First-principles data

| formula | symmetry | functional | result |
|---|---|---|---|
| Hf2Sn3Te10 | C2/m | r2SCAN+D3(BJ) | ρ 6.825 g/cm³; average distance from each atom to its closest neighbor 2.896 Å; cell parameter a 15.22 Å; unit-cell parameter b 3.976 Å; c lattice constant 16.03 Å; cell angle beta (conventional cell) 93.66 degrees |
| Mn2IrCo2AuAl2 | Imma | PBEsol | ρ 10.69 g/cm³; average distance from each atom to its closest neighbor 2.532 Å; cell parameter a 5.948 Å; unit-cell parameter b 12.12 Å; c lattice constant 5.782 Å; mean distance between the gold site and the 8 closest atoms 2.601 Å |
| V3Co | P63/mmc | r2SCAN | ρ 6.992 g/cm³; average distance from each atom to its closest neighbor 2.484 Å; cell parameter a 5.092 Å; c lattice constant 4.478 Å; mean distance between the vanadium site and the 12 closest atoms 2.617 Å |
| ordered Sn0.5Si1.5O3 | R-3 | r2SCAN+rVV10 | ρ 3.888 g/cm³; average distance from each atom to its closest neighbor 1.834 Å; cell parameter a 4.807 Å; c lattice constant 38.28 Å |
| TiNb2Si2C5 | P3m1 | r2SCAN | ρ 4.678 g/cm³; average distance from each atom to its closest neighbor 1.965 Å; cell parameter a 3.249 Å; c lattice constant 13.59 Å; mean distance between the titanium site and the 4 closest atoms 2.015 Å |
| Sn5Pb3Si2 | Imm2 | r2SCAN | ρ 6.270 g/cm³; average distance from each atom to its closest neighbor 2.752 Å; cell parameter a 4.519 Å; unit-cell parameter b 4.560 Å; c lattice constant 32.68 Å; mean distance between the lead site and the 4 closest atoms 2.877 Å |
| W3Ta7 | C2/m | r2SCAN | ρ 17.41 g/cm³; average distance from each atom to its closest neighbor 2.799 Å; cell parameter a 13.83 Å; unit-cell parameter b 4.617 Å; c lattice constant 5.645 Å; cell angle beta (conventional cell) 105.8 degrees |
| Y4Ru2NiGa | R-3m | r2SCAN | ρ 7.036 g/cm³; average distance from each atom to its closest neighbor 2.924 Å; cell parameter a 4.854 Å; c lattice constant 23.81 Å; mean distance between the yttrium site and the 14 closest atoms 3.172 Å |
| Sn4SSeTe2 | P4/mmm | r2SCAN | ρ 5.951 g/cm³; average distance from each atom to its closest neighbor 3.046 Å; cell parameter a 4.362 Å; c lattice constant 12.34 Å; mean distance between the tin site and the 6 closest atoms 3.085 Å |
| Cd2Zn8Se3STe6 | Pm | r2SCAN | ρ 5.475 g/cm³; average distance from each atom to its closest neighbor 2.538 Å; cell parameter a 7.334 Å; unit-cell parameter b 4.233 Å; c lattice constant 17.58 Å; cell angle beta (conventional cell) 97.99 degrees |
| BaSrZr3O8 | Cm | HSE06 | ρ 5.026 g/cm³; average distance from each atom to its closest neighbor 2.142 Å; cell parameter a 12.16 Å; unit-cell parameter b 6.595 Å; c lattice constant 5.519 Å; cell angle beta (conventional cell) 110.6 degrees |
| C12H8Br2AuN4 | P-1 | r2SCAN+D3(BJ) | ρ 2.777 g/cm³; average distance from each atom to its closest neighbor 1.287 Å; cell parameter a 7.187 Å; unit-cell parameter b 7.301 Å; c lattice constant 7.961 Å; mean distance between the gold site and the 2 closest atoms 2.097 Å |
| Ca4HgTe4S | Immm | HSE06 | ρ 4.971 g/cm³; average distance from each atom to its closest neighbor 2.998 Å; cell parameter a 4.319 Å; unit-cell parameter b 6.372 Å; c lattice constant 21.93 Å; mean distance between the mercury site and the 6 closest atoms 3.040 Å |
| Ge4H6Cl10Si4 | P-1 | HSE06+D3 | ρ 2.134 g/cm³; average distance from each atom to its closest neighbor 1.826 Å; cell parameter a 6.417 Å; unit-cell parameter b 9.106 Å; c lattice constant 10.24 Å; d_avg (Ge site to first-shell neighbours) 1.526 Å |
| ordered MnCl0.5I2.5 | Amm2 | r2SCAN+rVV10 | ρ 4.884 g/cm³; average distance from each atom to its closest neighbor 2.644 Å; cell parameter a 6.563 Å; unit-cell parameter b 11.98 Å; c lattice constant 6.746 Å; d_avg (Mn site to first-shell neighbours) 2.412 Å |
| Ag3In5 | Pmmm | r2SCAN | ρ 8.509 g/cm³; average distance from each atom to its closest neighbor 3.038 Å; cell parameter a 4.371 Å; unit-cell parameter b 4.473 Å; c lattice constant 8.960 Å; mean distance between the indium site and the 12 closest atoms 3.158 Å |